DFT results

| Compound | Symmetry | Theory | Result |
|---|---|---|---|
| Ac3PmRb4O8 | R-3m | r²SCAN shifted to the HSE06 gap | refractive index extrapolated to infinite wavelength 1.85; ion-clamped dielectric constant 3.41; refractive index at a wavelength of 589 nm 1.88; Δn(λ → ∞) 0.069; birefringence at 589 nm 0.077; Abbe number 35 |
| RuCa6O8 | Fm-3m | r²SCAN shifted to the HSE06 gap | refractive index extrapolated to infinite wavelength 1.90; ion-clamped dielectric constant 3.61; refractive index at a wavelength of 589 nm 1.95; lowest photon energy with direct absorption coefficient α_dir ≥ 1 μm⁻¹ 3.48 eV; theoretical blueshift of the absorption onset from the bandgap 1.41 eV; lowest photon energy with direct absorption coefficient α_dir ≥ 10 μm⁻¹ 3.53 eV |
| Ga3FeLa4O12 | P-1 | r²SCAN+U shifted to the HSE06 gap | refractive index extrapolated to infinite wavelength 2.10; ion-clamped dielectric constant 4.42; refractive index at a wavelength of 589 nm 2.15; Δn(λ → ∞) 0.044; birefringence at 589 nm 0.046; Abbe number 34 |
| CoZnF5 | C2/c | r²SCAN+U shifted to the HSE06 gap | refractive index extrapolated to infinite wavelength 1.61; ion-clamped dielectric constant 2.58; refractive index at a wavelength of 589 nm 1.64; Δn(λ → ∞) 0.177; birefringence at 589 nm 0.208; Abbe number 25 |
| Tl3PaBr7 | Cm | r²SCAN+rVV10 shifted to the HSE06 gap | refractive index extrapolated to infinite wavelength 1.95; ion-clamped dielectric constant 3.81; refractive index at a wavelength of 589 nm 2.00; Δn(λ → ∞) 0.032; birefringence at 589 nm 0.037; Abbe number 27 |
| LaAu5S4 | P-1 | r²SCAN shifted to the HSE06 gap | refractive index extrapolated to infinite wavelength 2.96; ion-clamped dielectric constant 8.73; refractive index at a wavelength of 589 nm 3.59; Δn(λ → ∞) 0.169; birefringence at 589 nm 0.757; lowest photon energy with direct absorption coefficient α_dir ≥ 1 μm⁻¹ 1.78 eV |
| Os2RaF12 | P-1 | r²SCAN+rVV10 shifted to the HSE06 gap | refractive index extrapolated to infinite wavelength 1.67; ion-clamped dielectric constant 2.79; refractive index at a wavelength of 589 nm 1.69; Δn(λ → ∞) 0.023; birefringence at 589 nm 0.025; Abbe number 39 |
| NiZnHgF6 | P-31c | r²SCAN+U shifted to the HSE06 gap | refractive index extrapolated to infinite wavelength 1.62; ion-clamped dielectric constant 2.61; refractive index at a wavelength of 589 nm 1.64; Δn(λ → ∞) 0.009; birefringence at 589 nm 0.009; Abbe number 38 |
| RaMn2Sb2 | I4/mmm | r²SCAN+rVV10 shifted to the HSE06 gap | refractive index extrapolated to infinite wavelength 3.41; ion-clamped dielectric constant 11.7; refractive index at a wavelength of 589 nm 4.05; Δn(λ → ∞) 0.075; birefringence at 589 nm 0.735; lowest photon energy with direct absorption coefficient α_dir ≥ 1 μm⁻¹ 1.25 eV |
| RbNaTeCl6 | P312 | r²SCAN shifted to the HSE06 gap+SOC | refractive index extrapolated to infinite wavelength 1.87; ion-clamped dielectric constant 3.51; refractive index at a wavelength of 589 nm 1.97; Δn(λ → ∞) 0.003; birefringence at 589 nm 0.007; Abbe number 11 |
| MnGa2I2Cl6 | C2/m | r²SCAN+U+rVV10 shifted to the HSE06 gap | refractive index extrapolated to infinite wavelength 1.85; ion-clamped dielectric constant 3.41; refractive index at a wavelength of 589 nm 1.89; Δn(λ → ∞) 0.170; birefringence at 589 nm 0.196; Abbe number 27 |
| ZrIn2BaF8 | P2/m | r²SCAN shifted to the HSE06 gap | refractive index extrapolated to infinite wavelength 1.75; ion-clamped dielectric constant 3.05; refractive index at a wavelength of 589 nm 1.81; Δn(λ → ∞) 0.092; birefringence at 589 nm 0.136; Abbe number 16 |
| Ca3NBr3 | P21/m | r²SCAN+rVV10 shifted to the HSE06 gap | refractive index extrapolated to infinite wavelength 1.97; ion-clamped dielectric constant 3.86; refractive index at a wavelength of 589 nm 2.03; Δn(λ → ∞) 0.008; birefringence at 589 nm 0.005; Abbe number 21 |
| Hf2ON2 | Cc | r²SCAN shifted to the HSE06 gap | refractive index extrapolated to infinite wavelength 2.52; ion-clamped dielectric constant 6.33; refractive index at a wavelength of 589 nm 2.63; Δn(λ → ∞) 0.144; birefringence at 589 nm 0.169; Abbe number 18 |
| OsHgCs2F6 | C2/m | r²SCAN shifted to the HSE06 gap | refractive index extrapolated to infinite wavelength 1.62; ion-clamped dielectric constant 2.61; refractive index at a wavelength of 589 nm 1.64; Δn(λ → ∞) 0.010; birefringence at 589 nm 0.013; lowest photon energy with direct absorption coefficient α_dir ≥ 1 μm⁻¹ 4.36 eV |
| Ca4Nb2O9 | P1 | r²SCAN shifted to the HSE06 gap | refractive index extrapolated to infinite wavelength 2.03; ion-clamped dielectric constant 4.11; refractive index at a wavelength of 589 nm 2.08; Δn(λ → ∞) 0.049; birefringence at 589 nm 0.053; Abbe number 30 |